Computed values

Al2SeS (P-6m2), neutral Se vacancy, 32-atom cell, from the pure elements by PET-OMat-S+D3(BJ) (machine-learned potential) → ΔEf 3.15 eV
GeBi2Te4 (R3m), 2D slab, 2 layers thick by rVV10 → mean nearest-neighbour distance 3.070 Å, thickness between the outermost atoms 25.69 Å, mean spacing of neighbouring layers 14.26 Å
half-Heusler LiZnAs (F-43m) by PBE → cell volume per atom 17.8 A^3/atom
Au2Ag (P-3m1) by PBEsol → cell volume per atom 16.8 A^3/atom